Within r2SCAN+rVV10, the tantalum sulfide Ta7S12 in Pnnm, No. 58 is found to have a density of 7.78 g/cm³, an energy above competing phases of 11 meV/atom, a cohesive energy of 6.27 eV/atom and a states at Fermi level of 0.33 per eV per atom.
Within r²SCAN, the sodium terbium oxide NaTbO2 in I41/amd, No. 141 is found to have a density of 6.48 g/cm³ and an energy above competing phases of -120 meV/atom.
the tin oxide Sn3O4 in P21/c, No. 14 was studied in r2SCAN+rVV10, where its density equals 6.18 g/cm³, its energy above competing phases equals 25 meV/atom and its cohesive energy equals 4.76 eV/atom.
Within r²SCAN, the Pr-Zn compound Pr6Zn5 in I4/mmm, No. 139 is found to have a density of 6.69 g/cm³, an energy above competing phases of 1 meV/atom and a states at Fermi level of 0.90 per eV per atom.
the Ta-W-Ga compound Ta24W7Ga in Fm-3m, No. 225 was studied in r²SCAN, where its density equals 17.06 g/cm³, its energy above competing phases equals 43 meV/atom, its cohesive energy equals 7.84 eV/atom and its states at Fermi level equals 0.84 per eV per atom.
Sr2BN2I in P21/m, No. 11 was studied in r²SCAN, where its density equals 3.91 g/cm³, its energy above competing phases equals -17 meV/atom and its cohesive energy equals 4.93 eV/atom. When Sr2BN2I (monoclinic) is measured, the density is 3.936 g/cm³ (calculated from X-ray cell).
Zr4SiC2 in Cmcm, No. 63 was studied in r²SCAN, where its density equals 6.11 g/cm³, its energy above competing phases equals 58 meV/atom, its cohesive energy equals 6.99 eV/atom and its states at Fermi level equals 0.44 per eV per atom.
the barium cobalt oxide Ba2CoO4 in P21/c, No. 14 was studied in r2SCAN+U, where its density equals 5.56 g/cm³ and its energy above competing phases equals -19 meV/atom.
Within r2SCANh, Cd8RuGe7P16 in I-4, No. 82 is found to have a density of 4.69 g/cm³ and an energy above competing phases of 68 meV/atom.
Within r²SCAN, the manganese silicide MnSi2 in I4/mmm, No. 139 is found to have a density of 5.28 g/cm³, an energy above competing phases of 40 meV/atom, a cohesive energy of 4.38 eV/atom and a states at Fermi level of 0.17 per eV per atom. When MnSi2 (phase not stated) is measured, the density is 5.24 g/cm³ (286 K).
Rb2GeSe3 in P-1, No. 2 was studied in r²SCAN, where its density equals 3.81 g/cm³ and its cohesive energy equals 3.19 eV/atom.
the Pr-Y-Ag compound PrY31Ag32 in Im-3m, No. 229 was studied in r²SCAN, where its density equals 6.89 g/cm³, its energy above competing phases equals -1 meV/atom and its states at Fermi level equals 0.57 per eV per atom.